First-principles data

| Compound | Case | Functional | Remark | Result |
|---|---|---|---|---|
| clean tungsten (110) surface | acetone adsorbed, 1.13 nm² periodic slab model | transition-state theory on r2SCAN+rVV10 | the adsorbed molecule has a nearly broken bond | Arrhenius activation energy of molecular desorption (250 °C) 2.20 eV; log10 of the prefactor of molecular desorption in s⁻¹ (250 °C) 18.8; log10 of the rate constant of molecular desorption in s⁻¹ (150 °C) -7.5; log10 of the rate constant of molecular desorption in s⁻¹ (250 °C) -2.4; log10 of the rate constant of molecular desorption in s⁻¹ (350 °C) 1.0; log10 of the rate constant of molecular desorption in s⁻¹ (450 °C) 3.4 |
| amorphous Si3N4, surface groups: 4.3 NH2/nm² + 4.3 NH/nm² | MoCl5 adsorbed on a full inhibitor layer of 2,2,6,6-tetramethyl-3,5-heptanedione (enol) (bound by Hthd + NH2* → C11H19O2* + NH3; 1.7 per nm²), 1.16 nm² periodic slab model | transition-state theory on optB88-vdW//r2SCAN+rVV10 | not checked against measurements; its electronic state is in doubt; one patch of a glass that a learned potential made; the slab has a lower form; with estimated vibrations | Arrhenius activation energy of molecular desorption (400 °C) 0.80 eV; log10 of the rate constant of molecular desorption in s⁻¹ (250 °C) 8.7; log10 of the rate constant of molecular desorption in s⁻¹ (400 °C) 10.4; log10 of the rate constant of molecular desorption in s⁻¹ (550 °C) 11.5 |
| clean ruthenium (0001) surface | HfI4 adsorbed on a full inhibitor layer of trimethoxy(propyl)silane (bound by Si(nPr)(OMe)3 → SiC6H15O3* + ½ H2; 1.9 per nm²), 1.57 nm² periodic slab model | transition-state theory on r2SCAN+rVV10 | not checked against measurements; with estimated vibrations | Arrhenius activation energy of molecular desorption (250 °C) 0.57 eV; log10 of the prefactor of molecular desorption in s⁻¹ (250 °C) 17.8; log10 of the rate constant of molecular desorption in s⁻¹ (150 °C) 11.0; log10 of the rate constant of molecular desorption in s⁻¹ (250 °C) 12.3 |
| bare Pt(111) | tetrakis(dimethylamido)hafnium adsorbed on a full inhibitor layer of bis(dimethylamino)dimethylsilane (bound by SiMe2(NMe2)2 → SiC6H17N2* + ½ H2; 1.2 per nm²), less one molecule per cell,, 1.67 nm² cell | transition-state theory on rev-vdW-DF2//r2SCAN+rVV10 | not checked against measurements; with estimated vibrations | Arrhenius activation energy of molecular desorption (250 °C) 2.66 eV; log10 of the rate constant of molecular desorption in s⁻¹ (150 °C) -8.8; log10 of the rate constant of molecular desorption in s⁻¹ (250 °C) -2.7; log10 of the rate constant of molecular desorption in s⁻¹ (350 °C) 1.4 |